Computed values

Formula	Case	Method	Remark	log10 of the uptake rate ratio of W(110) to Si3N4 at 150 °C	log10 of the uptake rate ratio of W(110) to Si3N4 at 250 °C	log10 of the uptake rate ratio of W(110) to Si3N4 at 350 °C
bare W(110) against amorphous Si3N4 having 4.3 NH2 and 4.3 NH sites per nm²	initial uptake of tetrakis(dimethylamido)hafnium after the inhibitor 1,3-dimethylimidazol-2-ylidene (100 Pa; a full layer wherever it stays), precursor pressure of 10 Pa	transition-state theory on rev-vdW-DF2//r2SCAN+rVV10 (no better than guessing on published processes)	this method missed its lab check on sticking probabilities; first steps on ideal surfaces, not a film's selectivity; one patch of a glass that a learned potential made; the slab has a lower form; this approach missed its lab check on selectivity; uptake on W(110) is rough	-19.1	-15.5	-13.0